Computed values

Calculations on the (112̄0) BaCaCu₂Si₂ surface [P3̄m1] (4.1 Å film) with HSE06 hybrid DFT yield a density of states within about 0.2 eV of the Fermi energy of 0.479 states/eV per atom. With HSEsol, we obtain for the (001) BaNi₃Ga₂ surface [P1̄] (13.9 Å film) a density of states within about 0.2 eV of the Fermi energy of 0.454 states/eV per atom. Calculations on a (111) film of TiAl3 (about 9 Å thick, with Rh for the outermost Al) with LDA (VWN) yield a density of states within about 0.2 eV of the Fermi energy of 0.798 states/eV per atom. Calculations on the (100) Pt₂NiCu₃ surface [C2/m] (11.7 Å film) with GAM (remark: doubtful: the average over energy may be far from the value at the Fermi level itself, and can even change the other way) yield a density of states within about 0.2 eV of the Fermi energy of 0.667 states/eV per atom.